DFT results

Crystal & Case & Functional & Remark & Result \\
\hline
SiO2 (amorphous, Si-CH3 coverage 4.1 nm⁻²) & O atom (in a molecule with no bond to the surface; bonded to H and C; donating an H bond to O) of intact adsorbed hexafluoroacetylacetone (enol), adsorbate coverage of 0.69 per nm² & PBEsol ΔSCF on r2SCAN+rVV10 geometries & not checked against measurements; one small patch, and a learned potential made the glass; at best metastable, as a reacted form is lower & core-level O 1s binding-energy shift (relative to O bonded to H and C in gaseous Hhfac) -1.37 eV \\
reaction C3F6(g) + e⁻ → CF3CCF2⁻(g) + F(g) & parent molecule: hexafluoropropene & r2SCAN-D4//ωB97X-D3(BJ) & not checked against measurements & thermochemical threshold energy at 0 K 2.15 eV \\
amorphous Al2O3 & reaction Al-O + H2S → Al-SH + H-O of one molecule with one Al-O bond, at one 1.82 Å bond picked as typical, with the attacked Al bonded to 5 O, and the leaving O to 3 Al at angles of 118° and 132° to the bond & PBE0-D3(BJ) on r2SCAN+rVV10 geometries & not checked against measurements; a learned potential made the glass; other bonds change too; the search is unsure in glasses with a metal; includes a lasting rearrangement of the glass & energy of the molecule beside the bond before it reacts (relative to the free gas and the empty glass) 3.87 eV \\
bare TiN(100) & WCl5 adsorbed, 1.16 nm² cell, gas at 10 Pa & transition-state theory on optB88-vdW//r2SCAN+rVV10 & not checked against measurements & log10 of the equilibrium fractional coverage by the intact molecule, ignoring reactions (250 °C) 0.0 \\
zincblende InP & Cl substitutional on P, charge +2, atom: P with 4 In at 2.51 to 2.59 Å, 4.2 Å from the defect & PBEsol ΔSCF on r2SCAN geometries & such values missed their lab check, which had only other elements; one k-point can split like atoms by about 0.3 eV & core-level P 2p binding-energy shift (relative to the perfect crystal) 0.53 eV \\
an isolated pair of neutral O and Si atoms & lowest electronic state found, head-on collision, by centre-of-mass energy & scalar-relativistic Hartree-Fock & not checked against measurements & distance of closest approach (at 1000 eV) 0.3185 Å; distance of closest approach (at 3000 eV) 0.1877 Å \\
amorphous oxide of Ga and Zn in the atomic ratio 1:1 & O atom (bonded to 2 Ga and 1 Zn at 1.83 to 2.01 Å), defect-free, melt-quenched sample 2 & LAK on r2SCAN geometries & such values missed their lab check; a learned potential made the glass & quadrupole coupling C_Q of ¹⁷O 5.71 MHz \\
amorphous mixed oxide of indium, gallium and zinc in the atomic proportions 1:3:2 & In atom (bonded to 4 O; to 5 O without the defect; 3.60 Å from the defect) at an O vacancy holding two H (charge +2; as one H on metal and a hydroxyl; the missing O was bonded to 2 Ga and 1 Zn; nearest metals Ga at 1.7 Å, Zn at 1.9 Å, Ga at 2.5 Å, Ga at 3.1 Å and In at 3.5 Å) & r²SCAN & such values missed their lab check, which had only other elements; a learned potential made the glass & quadrupole coupling C_Q of ¹¹⁵In 318 MHz; field-gradient asymmetry η 0.32 \\
oxygen vacancy near the a-HfO2/a-InGaZnO4 interface & z = 2.0 Å into a-InGaZnO4 (z = 0 at interface 2), bonding neighbors: 2 Ga, 1 In, 1 Zn & HSE & one site in one model & net spin moment (charge state +2) 0.00 μB; shortest distance across the vacancy, Ga-Ga (charge state +2) 3.37 Å \\
underdense amorphous InGaZnO4 of density 5.24 g/cm³ & O atom (bonded to 2 In and 2 Zn; 3.39 Å from the defect) at interstitial H (charge +1; as a hydroxyl; nearest metals Ga at 2.5 Å, Ga at 2.6 Å, Zn at 2.6 Å, In at 2.7 Å and Ga at 2.9 Å) & r²SCAN & such values missed their lab check; a learned potential made the glass & quadrupole coupling C_Q of ¹⁷O -1.46 MHz; field-gradient asymmetry η 0.73 \\
Ag_4 on fully CH3-terminated Si(111) (one CH3 on each top Si atom) & lowest-lying isomer found, unreacted with the support & HSE06+D3(BJ)//r2SCAN+rVV10 & the same calculation in r2SCAN+rVV10 missed its lab check & binding energy per atom against isolated adatoms (positive if bound) 1.04 eV; binding energy per atom against free atoms (positive if bound) 1.28 eV; energy to split into adsorbed clusters of 2 and 2 atoms 1.12 eV \\
hydrogen-terminated 4H-SiC (0001) with bilayer-height steps & reaction SiH3(g) + H* → SiH4(g) (abstraction by a radical) at a surface C atom at a step's edge, surface cell area 2.62 nm² & HSE06-D3(BJ)//r2SCAN+rVV10 & not checked against measurements & adsorption energy before reaction (negative if bound) -0.34 eV; reaction energy (from the separated reactants to the separated products) 0.50 eV; reaction energy (from the separated reactants to the adsorbed products, before desorption) 0.19 eV; desorption energy of the gaseous product 0.31 eV \\
the reaction CH3CNC* → CH2CNC* + H* on Ru(10-15) & - & harmonic transition-state theory on RPBE//rev-vdW-DF2 & - & log10 of the forward rate constant in s⁻¹ (200 °C) 6.2; log10 of the forward rate constant in s⁻¹ (300 °C) 7.3; log10 of the forward rate constant in s⁻¹ (400 °C) 8.1; log10 of the backward rate constant in s⁻¹ (300 °C, per site at unit coverages) 7.8 \\
gaseous TiMeF⁺ & doublet, cation of: fluoro(methyl)titanium & ωB97X-D3(BJ) & - & zero-point energy 0.976 eV; lowest harmonic wavenumber 97 cm-1; highest harmonic wavenumber 3140 cm-1 \\
clean Mo(110) surface & reaction MoO2Cl2 → MoO2Cl* + Cl* at a full inhibitor layer of trichloro(propyl)silane (bound by Si(nPr)Cl3 → SiC3H7* + 3 Cl*; 2.0 per nm²), 1.54 nm² supercell, gas pressure 10 Pa & transition-state theory on r2SCAN+rVV10 & not checked against measurements; from a constrained structure, not a true saddle; the inhibitors move aside, over an unknown barrier; the top may be a constrained point on the way into the layer; with estimated vibrations & log10 of the prefactor of the reaction from the adsorbed state in s⁻¹ (400 °C) 12.2; log10 of the rate constant of the reaction from the adsorbed state in s⁻¹ (400 °C) 11.0 \\
gaseous CoCl(CO)4 & - & PBE0-D3(BJ) & a ground state's spin is unsure & Co-Cl distance (centre to ligand) 2.244 Å; shortest Co-C distance (centre to ligand) 1.756 Å; longest Co-C distance (centre to ligand) 1.816 Å; intrinsic atomic orbital charge on the central Co 0.70 e; Bader charge on the central Co 0.73 e \\
SiFCl → SiF + Cl (gas phase) & - & CCSD(T)//ωB97X-D3(BJ) & not checked against measurements & bond dissociation energy at 0 K 4.62 eV \\
reaction [Ru(OH)4(H2O)2](aq) ⇌ [Ru(OH)5(H2O)]⁻(aq) + H⁺(aq) & - & r2SCAN-D4/SMD//B3LYP-D4 with 12 explicit outer waters & the same calculation in ωB97M-V/SMD missed its lab check; the method's mean absolute error on like measurements is 2.6 log units & pKa at 25 °C 6.2 \\
reaction GeH2(SiH3)(g) + e⁻ → GeH2⁻(g) + SiH3(g) & - & B2GP-PLYP-D3(BJ)//ωB97X-D3(BJ) & not checked against measurements & thermochemical threshold energy at 0 K 1.09 eV \\
the gas-phase ion-pair formation e⁻ + HfH4 → HfH3⁺ + H⁻ + e⁻ & - & CCSD(T)//ωB97X-D3(BJ) & not checked against measurements & thermochemical threshold energy at 0 K 9.97 eV \\
Pb-substituted Ruddlesden-Popper Sr2TiO4 (2 Pb on Sr sites per 4 f.u.) & lowest arrangement found, stress-free, space group P-1, the ideal Ruddlesden-Popper cell's axes a ≤ b, single domain at 0 K and fixed strain & DFT-LDA & the same calculation in r2SCAN+rVV10 missed its lab check & mean static permittivity 50.1; static permittivity along a 76.6; static permittivity along b 49.3; static permittivity along c 24.4 \\
an isolated pair of neutral Ca and Ta atoms & lowest electronic state found, head-on collision, by centre-of-mass energy & scalar-relativistic LDA & not checked against measurements; lacks spin-orbit coupling, which matters here & distance of closest approach (at 1 eV) 1.909 Å; distance of closest approach (at 3 eV) 1.767 Å; distance of closest approach (at 10 eV) 1.568 Å; distance of closest approach (at 30 eV) 1.341 Å; distance of closest approach (at 100 eV) 1.069 Å \\
unsupported 6-cation-layer HfO2 (010) slab cleaved from the monoclinic P21/c phase & surface peroxide formed by adding 1 O to each face of the 26 Å² cell & r2SCAN+rVV10 & not checked against measurements & effective coordination number in cation layer 1 (counted from the surface, mean of both faces) 6.6; effective coordination number in cation layer 2 (counted from the surface, mean of both faces) 6.7; effective coordination number in cation layer 3 (counted from the surface, mean of both faces) 6.6 \\
vacant O site in amorphous In–Ga–Zn oxide (In:Ga:Zn = 3:2:1) & sample #1, 174 atoms & HISS & a learned potential made the glass; not checked against measurements; the highest saddle's energy is only estimated & long-range migration barrier from the deepest site (charge +2) 1.88 eV \\